{"compound": "Ti/ML-WS2 (single adatom) at 1.5% biaxial tension", "method": "r2SCAN+rVV10", "distance to the closest S atom at the energetically most favorable site [Å]": 2.36, "height above the topmost atom of the clean surface at the most stable adsorption site [Å]": 1.47, "Bader charge q in the most favorable site [e]": 1.10, "Hirshfeld spin moment (absolute value) of the adsorbed atom at its global-minimum adsorption site [μ_B]": 2.25}